Calculated properties

crystal, space group, case, method, V/N [Å^3/atom]
ZrMgN₂, R-3m, P = 5 GPa, vdW-DF-C09, 11.2
CaAl2Te4, Cccm, -, DFT-PBEsol, 30.4